{"formula": "C10H7Br2NO3S", "sg": "P-1", "xc": "r2SCAN+rVV10", "calculated least direct gap [eV]": 2.89}
{"formula": "SrCe3Ti4O12", "sg": "Pm", "xc": "HSE06", "calculated least direct gap [eV]": 0.55}